At the DD-r²SCAN level, a nitrogen–oxygen defect pair (NC–OC) in 4H-SiC (C(h)–C(h) pair, M = 1 μB (q = +2), M = 0 μB (q = +1), metastable at q = +1) (remark: the pair isn't bound at some charges; such barriers missed their lab check, and real ones can be far lower) shows a classical thermal barrier for hole capture from the 1D configuration-coordinate model, starting charge state +1 of 0.14 eV and an E_b (Marcus), hole capture, q = +1 of 0.33 eV. At the HISS level, an aluminum–carbon defect pair (AlSi–CSi) in alpha-quartz SiO2 (total magnetic moment 1 μB for q = 0 and 0 μB for q = -1) (remark: the carrier changes its orbital on the way; one vibration describes it poorly; from an extrapolated curve; such barriers missed their lab check, and real ones can be far lower) shows a classical thermal barrier for hole capture from the 1D configuration-coordinate model, starting charge state -1 of 0.01 eV. According to HISS, a substitutional technetium impurity at the aluminum site (TcAl) in α-Al2O3 (R-3c, #167) (total magnetic moment 1 μB for q = -1 and 0 μB for q = -2) (remark: a lower electronic state was found; such barriers missed their lab check, and real ones can be far lower) has an E_b,n (classical, CC diagram, q = -1 before capture) of 0.07 eV and an activation barrier for capture of an electron at charge -1, Marcus model of 0.06 eV. At the hybrid DFT (HSE06) level, a carbon–vacancy defect pair (CO–VO) in monoclinic HfO2 (first O site 4-coordinate by Hf, mean 2.20 Å, second O site 3-coordinate by Hf, mean 2.08 Å, spin-only moments 0 μB (charge +2) and 1 μB (charge +1), charge +1 in a higher-lying local minimum) (remark: it has rearranged away from the named sites; one charge is never the lowest (negative U); one vibration describes it poorly; from an extrapolated curve; such barriers missed their lab check, and real ones can be far lower) shows an E_b,n (classical, CC diagram, q = +2 before capture) of 0.01 eV. At the DFT (r2SCAN) level, Cu on Zr's site in monoclinic ZrO2 (P21/c) (net spin 1 μB at charge -2 and 0 μB at charge -3) (remark: the host also self-traps holes; from an extrapolated curve; such barriers missed their lab check, and real ones can be far lower) shows a classical thermal barrier for hole capture from the 1D configuration-coordinate model, starting charge state -3 of 1.66 eV. At the hybrid DFT (HSE06) level, Sc on Hf's site next to a vacancy of O in HfZrO4 (Pc) (on the O site with 2 Hf + 2 Zr neighbours at a mean 2.19 Å, net spin 0 μB at charge -1 and 1 μB at charge -2) (remark: the pair isn't bound at some charges; such barriers missed their lab check, and real ones can be far lower) shows an E_b,n (classical, CC diagram, q = -1 before capture) of 0.07 eV. According to DFT (r2SCAN), a substitutional nickel impurity at the yttrium site (NiY) in cubic Y2O3 (on Y bonded to 6 O at 2.28 Å on average, magnetization 1 μB per cell at charge 0 and 2 μB per cell at charge -1) (remark: the carrier changes its orbital on the way; the host also self-traps holes; from an extrapolated curve; such barriers missed their lab check, and real ones can be far lower) has a classical thermal barrier for hole capture from the 1D configuration-coordinate model, starting charge state -1 of 0.00 eV. At the DFT (r2SCAN) level, a phosphorus–fluorine defect pair (P_N–F_i) in wurtzite GaN (N↑ − N↓ equivalent to 1 μB at q = +2 and 0 μB at q = +1, higher-lying local minimum at q = +1) (remark: it has rearranged away from the named sites; one charge is never the lowest (negative U); such barriers missed their lab check, and real ones can be far lower) shows an E_b,n (classical, CC diagram, q = +2 before capture) of 0.38 eV, an activation barrier for capture of an electron at charge +2, Marcus model of 0.13 eV, a classical thermal barrier for hole capture from the 1D configuration-coordinate model, starting charge state +1 of 0.05 eV and an E_b (Marcus), hole capture, q = +1 of 0.07 eV. At the HISS level, a substitutional cobalt impurity at the gallium site (CoGa) in zinc-blende GaP (total magnetic moment 2 μB for q = 0 and 3 μB for q = -1) (remark: depends on the cell's size; from an extrapolated curve; such barriers missed their lab check, and real ones can be far lower) shows a classical thermal barrier for hole capture from the 1D configuration-coordinate model, starting charge state -1 of 0.04 eV and an E_b (Marcus), hole capture, q = -1 of 0.03 eV. According to HISS, a hafnium–vacancy defect pair (HfGa–VGa) in β-Ga2O3 (first Ga site 4-coordinate by O, mean 1.84 Å, second Ga site 4-coordinate by O, mean 1.84 Å, spin-only moments 1 μB (charge -1) and 0 μB (charge -2), charge -1 in a higher-lying local minimum) (remark: it has rearranged away from the named sites; one charge is never the lowest (negative U); the host also self-traps holes; from an extrapolated curve; such barriers missed their lab check, and real ones can be far lower) has a classical thermal barrier for hole capture from the 1D configuration-coordinate model, starting charge state -2 of 0.10 eV. At the HISS level, a substitutional palladium impurity at the titanium site (PdTi) in rutile TiO2 (total magnetic moment 1 μB for q = -1 and 2 μB for q = -2) (remark: depends on the cell's size; the host also self-traps holes; from an extrapolated curve; such barriers missed their lab check, and real ones can be far lower) shows a classical thermal barrier for hole capture from the 1D configuration-coordinate model, starting charge state -2 of 0.24 eV. According to DFT (r2SCAN), an oxygen vacancy defect (VO) in rutile GeO2 (total magnetic moment 0 μB for q = +2 and 1 μB for q = +1) (remark: one charge is never the lowest (negative U); from an extrapolated curve; such barriers missed their lab check, and real ones can be far lower) has an E_b,n (classical, CC diagram, q = +2 before capture) of 0.02 eV, an activation barrier for capture of an electron at charge +2, Marcus model of 0.03 eV and an E_b (Marcus), hole capture, q = +1 of 0.06 eV. According to DFT (r2SCAN), a magnesium–titanium defect pair (MgSi–TiSi) in β-Si3N4 (total magnetic moment 1 μB for q = -1 and 0 μB for q = -2) (remark: from an extrapolated curve; such barriers missed their lab check, and real ones can be far lower) has a classical thermal barrier for hole capture from the 1D configuration-coordinate model, starting charge state -2 of 0.04 eV and an E_b (Marcus), hole capture, q = -2 of 0.01 eV. According to HISS, Cl on C's site in C (Fd-3m) (net spin 1 μB at charge +2 and 2 μB at charge +1) (remark: the spin is unsure; the carrier changes its orbital on the way; such barriers missed their lab check, and real ones can be far lower) has a classical thermal barrier for hole capture from the 1D configuration-coordinate model, starting charge state +1 of 2.40 eV and an E_b (Marcus), hole capture, q = +1 of 0.16 eV. At the DFT (r2SCAN) level, a hafnium–fluorine defect pair (Hf_In–F_i) in monoclinic InGaZnO4 (P2/m, #10) (cation-ordered model, 6-fold O-coordinated In site, mean neighbour distance 2.19 Å, spin moment 1 μB at charge +1 and 0 μB at charge 0, higher-energy local minimum at charge 0) (remark: such barriers missed their lab check, and real ones can be far lower) shows an E_b,n (classical, CC diagram, q = +1 before capture) of 0.00 eV. According to DFT (r2SCAN), a magnesium–vacancy defect pair (MgAl–VAl) in wurtzite AlN (P6_3mc, #186) (total magnetic moment 2 μB for q = 0 and 3 μB for q = -1) (remark: the spin is unsure; may be a broken-symmetry spin state; such barriers missed their lab check, and real ones can be far lower) has a classical thermal barrier for hole capture from the 1D configuration-coordinate model, starting charge state -1 of 0.13 eV and an E_b (Marcus), hole capture, q = -1 of 0.12 eV. According to DFT (r2SCAN), a sulfur–hydrogen defect pair (S_As–H_i) in zinc-blende GaAs (N↑ − N↓ equivalent to 0 μB at q = +2 and 1 μB at q = +1, higher-lying local minimum at q = +1) (remark: one charge is never the lowest (negative U); the pair isn't bound at some charges; from an extrapolated curve; such barriers missed their lab check, and real ones can be far lower) has an E_b,n (classical, CC diagram, q = +2 before capture) of 0.00 eV, an activation barrier for capture of an electron at charge +2, Marcus model of 0.00 eV and an E_b (Marcus), hole capture, q = +1 of 0.09 eV. At the DFT (r2SCAN) level, a zinc–carbon defect pair (Zn_Si–C_i) in diamond cubic Si (Fd-3m, #227) (N↑ − N↓ equivalent to 0 μB at q = 0 and 1 μB at q = -1, higher-lying local minimum at q = -1) (remark: it has rearranged away from the named sites; the same atoms are lower as another defect; one charge would lose its carrier to a band; from an extrapolated curve; such barriers missed their lab check, and real ones can be far lower) shows an E_b,n (classical, CC diagram, q = 0 before capture) of 0.09 eV. According to DFT (r2SCAN), Cu on B's site in c-BN (net spin 3 μB at charge +1 and 2 μB at charge 0) (remark: such barriers missed their lab check, and real ones can be far lower) has a classical thermal barrier for hole capture from the 1D configuration-coordinate model, starting charge state 0 of 0.01 eV and an E_b (Marcus), hole capture, q = 0 of 0.01 eV. According to HISS, a substitutional cobalt impurity at the titanium site (CoTi) in tetragonal SrTiO3 (total magnetic moment 2 μB for q = +1 and 1 μB for q = 0) (remark: the same atoms are lower as another defect; the spin is unsure; depends on the cell's size; may include a distortion of the host itself; from an extrapolated curve; such barriers missed their lab check, and real ones can be far lower) has an E_b,n (classical, CC diagram, q = +1 before capture) of 2.18 eV. According to hybrid DFT (HSE06), an aluminum–indium defect pair (AlGe–InGe) in diamond-cubic Ge (Fd-3m, #227) (total magnetic moment 1 μB for q = -1 and 0 μB for q = -2) (remark: the pair isn't bound at some charges; from an extrapolated curve; such barriers missed their lab check, and real ones can be far lower) has a classical thermal barrier for hole capture from the 1D configuration-coordinate model, starting charge state -2 of 0.24 eV. At the DFT (r2SCAN) level, P on Si's site next to a vacancy of Si in zinc-blende SiGe (F-43m) (an ordered alloy, net spin 1 μB at charge -2 and 0 μB at charge -3) (remark: the same atoms are lower as another defect; one charge would lose its carrier to a band; from an extrapolated curve; such barriers missed their lab check, and real ones can be far lower) shows an E_b,n (classical, CC diagram, q = -2 before capture) of 0.10 eV. According to HISS, a nitrogen–vacancy defect pair (NO–VZn) in wurtzite ZnO (P6_3mc, #186) (total magnetic moment 2 μB for q = -1 and 1 μB for q = -2) (remark: one charge is never the lowest (negative U); such barriers missed their lab check, and real ones can be far lower) has an E_b,n (classical, CC diagram, q = -1 before capture) of 0.01 eV, an activation barrier for capture of an electron at charge -1, Marcus model of 0.04 eV and an E_b (Marcus), hole capture, q = -2 of 0.19 eV. According to DD-r²SCAN, a nitrogen–vacancy defect pair (NO–VIn) in bixbyite In2O3 (on In bonded to 6 O at 2.19 Å on average, magnetization 0 μB per cell at charge +2 and 1 μB per cell at charge +1) (remark: it has rearranged away from the named sites; one charge is never the lowest (negative U); from an extrapolated curve; such barriers missed their lab check, and real ones can be far lower) has an E_b,n (classical, CC diagram, q = +2 before capture) of 0.10 eV and an activation barrier for capture of an electron at charge +2, Marcus model of 0.10 eV.